Computed values

Task: estimate the DFT (r2SCAN) result for Sr2MgAlN3 (space group P21).
Answer: ΔH_f -1.1 eV/atom

Q: What does r²SCAN+rVV10 give for the radium barium gold antimonide Ra₂Ba₄Au₃Sb₃ (space group P3̄m1, trigonal)?
A: The ΔH_f is -1.1 eV/atom.

Q: What does DFT (r2SCAN) give for the cadmium iron telluride Cd₄Fe₆Te₁₃ (space group I4̄3m, cubic)?
A: The atomic volume is 36 Å³/atom.

Task: estimate the DFT (r2SCAN) result for the titanium manganese oxide Ti₁₇MnO₃ (space group R3m, rhombohedral).
Answer: bulk modulus B 137 GPa

Task: estimate the DFT (r2SCAN) result for CaVO₃F (space group P2₁/m, monoclinic).
Answer: ΔH_f -3.2 eV/atom

Q: What does DFT (r2SCAN) give for a (1 0 0)-oriented surface of lanthanum molybdenum nitride LaMoN₃ (space group Pna2₁, orthorhombic)?
A: The surface energy γ is 1.4 J m-2.

Task: estimate the DFT (r2SCAN) result for a (1 0 1)-oriented surface of Co-Ga compound Co₃Ga (space group P4/mmm, tetragonal).
Answer: work function Φ 4.4 eV

Q: What does HSE06+D3 give for the yttrium iron sulfide Y₂FeS₅ (space group P1̄, triclinic)?
A: The calculated E_g^dir is 0.73 eV and the ρ is 4.42 g/cm3.

Q: What does DFT (r2SCAN) give for a (101̄1)-oriented surface of scandium indium titanium sulfide Sc₂In₃Ti₆S₁₆ (space group R3m, rhombohedral)?
A: The surface energy γ is 0.5 J m-2.

Task: estimate the r²SCAN with spin-orbit coupling, self-consistent result for Mn₂GaPo (space group P4/nmm, tetragonal).
Answer: MCA constant K from self-consistent r2SCAN calculations -9.03 MJ/m³ and self-consistent r2SCAN magnetic anisotropy energy per magnetic atom -2.479 meV

Q: What does r²SCAN+U give for the nickel manganese oxide NiMn₂O₆ (space group Pnnm, orthorhombic)?
A: The magnetization M is 0.0 μ_B/atom.

Task: estimate the DFT (r2SCAN) result for the nickel beryllium silicide NiBeSi (space group Pnma, orthorhombic).
Answer: bulk modulus B 178 GPa